Simulation summary

crystal; space group; expt.; method; compression modulus [GPa]
L12 Rh₃Ti; -; -; r2SCAN; 253
Hg6Si2O7; C2/m; -; r2SCAN; 68
Th4Si3S; I4/mmm; -; r2SCAN; 97
O₇SnV₂; Pa-3; -; r2SCAN; 67
Tc3Fe13; Amm2; -; r2SCAN; 196
cubic perovskite cesium cadmium fluoride; Pm-3m; bulk modulus = 63.31 GPa (perovskite (cubic), 298 K, adiabatic, ultrasonic pulse); r2SCAN; 65
C₃Cr₂V₂; Cmcm; -; r2SCAN; 236
CoScSi; P4/nmm; -; r2SCAN; 122
ordered Bi₂Te₁.₅Se₁.₅; Cm; -; r2SCAN+rVV10; 30
ordered Mg₀.₅Cd₀.₅S; Pmc2₁; -; r2SCAN+rVV10; 62
Al₂NTa₃; P4₁32; -; r2SCAN; 227
AlCdZr₂; P4/mmm; -; r2SCAN; 102
Ga₄Ti₃; P2/m; -; r2SCAN; 117
Mg3CoCr8F48; P-1; -; r2SCAN+U+rVV10; 27
InPd₇Sb₁₆Sm₈; I-4m2; -; PBEsol; 79
CoGa₃Zr₃; C2/m; -; r2SCAN; 122
AsPt₅Tl; P4/mmm; -; PBEsol; 212
ZnVB4C16N16; P-3m1; -; r2SCAN+rVV10; 21
CdAl4Sb4S; R3m; -; r2SCAN+rVV10; 57
Ni₂O₄Zn; I4₁/a; -; r2SCAN; 199
Ba₄Cu₆NiO₁₅Y₂; Cmmm; -; r2SCAN; 120
Ir₂NaSi₂; I4/mmm; -; r2SCAN; 140
FePTa; Pnma; -; r2SCAN; 285
AuBi₂₃Se₂₄Te₂₄; Cm; -; r2SCAN+rVV10; 27